[PBEsol] Mn5FeAu2N2 (I4/mmm, tetragonal): formation energy = -0.23 eV per atom